DFT results

[r²SCAN] NaZn2GaO4 (space group I-42m), +2% (110) biaxial strain (remark: without LO-TO splitting): highest zone-center phonon = 642 cm-1
[GGA-PBEsol] Mg2Cd5STe6 (space group R3m), -1.2% biaxial strain in the (0001) plane (remark: without LO-TO splitting): highest zone-center phonon = 357 cm-1
[r²SCAN] SrCoO6Br (space group P312), on the lattice of SrCoO6I (remark: without LO-TO splitting): highest zone-center phonon = 685 cm-1
[GGA-PBEsol] NaZnSeH (space group R-3m), +0.75% (11-20) biaxial strain (remark: without LO-TO splitting): highest zone-center phonon = 1627 cm-1